DFT results

We ran r2SCAN meta-GGA on InAlPAs (space group R3m) (biaxially strained by -0.5% in the (0001) plane) and found that its ε<sub>zz</sub> (z normal to the (0001) plane) is 0.270 %.

We ran TM on Mg2Al (space group P63/mmc) and found that its volume is 19.7 Å³ per atom.

We ran r2SCAN meta-GGA on Fe<sub>6</sub>SnGe (space group P4/mmm) and found that its net magnetic moment μ is 1.98 μB/atom.

When CsNaMoCl<sub>6</sub> (space group P312) is calculated with DFT-LDA, the net magnetic moment μ is 0.22 μB/atom.

When CaTiIr<sub>2</sub> (space group P4/mmm) is calculated with HSE12 (remark: doubtful), the avg. Fermi velocity v<sub>F</sub> is 7.429 10⁵ m/s.

When CaRu<sub>2</sub>GeAs (space group I4mm) is calculated with optB88-vdW, the average DOS within approximately ±0.2 eV of the Fermi level is 0.573 states/eV per atom, the modulus of rigidity (Hill average) is 51.43 GPa, the Hill-averaged Young's modulus is 132.5 GPa, the stiffness matrix element C11 is 188.4 GPa, the stiffness matrix element C12 is 80.51 GPa and the stiffness matrix element C13 is 68.01 GPa.

We ran RPA@r2SCAN on LiBrF2 (space group P63/mmc) and found that its formation energy per atom is -1.75 eV per atom.

We ran r2SCAN meta-GGA on HfZr<sub>3</sub>Ga<sub>2</sub> (space group Fmm2) and found that its resistivity ρ at 300 K is 39.4 μΩ cm.

We ran DFT-LDA on AlBN<sub>2</sub> (space group Pm) (uniaxial strain ε = -1% along [100]) (remark: doubtful: it relaxed to a cell whose proportions differ from the given one's by over 8%) and found that its volume is 8.6 Å³ per atom.

When HfNbPtSe<sub>6</sub> (space group P3m1) is calculated with DFT-LDA, the average DOS within approximately ±0.2 eV of the Fermi level is 0.323 states/eV per atom.

We ran HSE06 hybrid DFT on CaBeZn<sub>2</sub>S<sub>4</sub> (space group P3m1) and found that its calculated direct gap E<sub>g</sub>,dir is 3.416 eV.

When BaLaAu2Sn2 (space group P-3m1) is calculated with SevenNet-0 (machine-learned potential) (remark: without LO-TO splitting), the highest Γ-point phonon frequency is 128 cm^-1.

We ran optB88-vdW on Zr3Si3N8 (space group R-3m) and found that its volume is 11.1 Å³ per atom.

We ran DFT (PBEsol) on Cd<sub>2</sub>Hg<sub>2</sub>ZnS<sub>5</sub> (space group R3m) and found that its modulus of rigidity (Hill average) is 18.37 GPa, its Hill-averaged Young's modulus is 50.22 GPa, its stiffness matrix element C11 is 89.81 GPa, its stiffness matrix element C12 is 48.07 GPa and its stiffness matrix element C13 is 46.28 GPa.

We ran DFT (PBEsol) on stannite-type Cu<sub>2</sub>CdSiTe<sub>4</sub> (uniaxial strain ε = -1% along [100]) and found that its E<sub>strain</sub> is 0.346 meV/atom and its uniaxial tensile stress (negative in compression) is -0.401 GPa.

When Cs<sub>5</sub>H<sub>3</sub>F<sub>2</sub> (space group C2/m) (biaxially strained by -2.4% in the (001) plane) is calculated with PBE0-1/3, the calculated direct gap E<sub>g</sub>,dir is 5.152 eV.